| Crystal | Symmetry | Case | Theory | Remark | Work function φ [eV] |
|---|---|---|---|---|---|
| ZrSn2S2Se4 | - | point defect P_Se (site 4 of 4) in a sheet, sublattice concentration 1/12 | SCAN+rVV10 | doubtful | 6.39 |
| Hf4Se5Te3 | Pm | sheet, 2 layers | LDA | - | 5.20 |
| VPd3 | - | (111) film, roughly 11 angstroms thick | optB88-vdW | - | 4.94 |
| tungsten diphosphide (WP2) | C2/m, no. 12 | (010) surface, d_slab = 6.3 Å | PBEsol | - | 4.85 |
| Zr3Ti3SiAs2(10-10) | P-62m, no. 189 | d_slab = 6.0 Å | LDA | - | 3.79 |
| nickel monogermanide (NiGe) | P6/mmm, no. 191 | (10-10) surface, d_slab = 14.3 Å | WC | - | 4.45 |
| AuCu4(101) | I4/mmm, no. 139 | d_slab = 10.7 Å | MS0 | - | 4.61 |
| Ni5GeAs2 | - | (001) film, ≈11-Å-thick layer, indices in the ordered crystal's lattice basis | PBEsol | - | 4.96 |
| Sr2Pt2In(100) | C2/c, no. 15 | d_slab = 5.0 Å | HSE06 | - | 2.63 |
| VNi | - | (110) film, approximately 9 Å thick, {100} in cubic notation, with platinum replacing the outermost nickel | TASK | - | 4.45 |
| Au2Ag(100) | Cmcm, no. 63 | d_slab = 10.2 Å | OFR2 | - | 4.67 |
| MoPt2 | Immm | (100) surface, 9.6 Å film | r2SCAN | - | 4.64 |
| Mg4Ga2N(110) | I4_1/amd, no. 141 | d_slab = 6.0 Å | LDA | - | 3.62 |
| CaPdNiP2 | I-4m2 | (100) surface, 4.0 Å film | MS-B86bl | - | 3.57 |
| IrAuSn4(101) | P4/mmm, no. 123 | d_slab = 3.8 Å | PBEsol | - | 4.24 |
| Fe5Co6Al(001) | Immm, no. 71 | d_slab = 6.0 Å | r2SCAN | - | 4.94 |
| Mg3VRh4(10-10) | R-3m, no. 166 | d_slab = 3.7 Å | PBEsol | - | 3.95 |
| Sr2PdAl(11-20) | R3m, no. 160 | d_slab = 17.4 Å | BLYP | - | 2.62 |
| BaMnP2Se8(11-20) | P-3, no. 147 | d_slab = 9.1 Å | PBEsol | - | 5.34 |
| MoReSe4 | Pmmn, no. 59 | sheet, thickness of 2 layers | r²SCAN+SOC | - | 4.32 |
| Pd2Ni6N(111) | Fm-3m, no. 225 | d_slab = 4.2 Å | r2SCAN | - | 5.16 |
| Zr4AlC2Sb(11-20) | P-6m2, no. 187 | d_slab = 6.7 Å | SOGGA | - | 3.32 |
| TiNb2Ru3(11-20) | P-3m1, no. 164 | d_slab = 8.8 Å | AM05 | - | 4.02 |
| alpha-silver aluminium oxide(10-10) | - | d_slab = 6.7 Å | HSE06 | - | 5.78 |
| Ti3Ru4Al | - | (100) film, approximately 9 Å thick, {110} in cubic notation, with silver replacing the outermost aluminum | r2SCAN | - | 4.64 |
| Nb5In2(100) | C2/m, no. 12 | d_slab = 14.9 Å | r2SCAN | - | 3.69 |
| Ag2RhCl6 | R-3, no. 148 | sheet, thickness of 2 layers | rVV10 | - | 6.90 |
| Pd2NiAu(10-10) | R-3m, no. 166 | d_slab = 5.6 Å | PBEsol | - | 5.10 |
| Rh2CoSn | I4/mmm | (100) surface, 4.0 Å film | MS1 | - | 4.63 |
| YScMn2CSi2(010) | Cm, no. 8 | d_slab = 9.2 Å | PBEsol | - | 4.00 |
| Bi3InSb2Te9 | - | Hf substituting for Sb (site 2 of 2) in a sheet, 1 in 4 | SCAN+rVV10 | doubtful | 4.63 |
| Ta2W9Mo | P-3m1 | (10-10) surface, 3.9 Å film | HSE06 | - | 4.25 |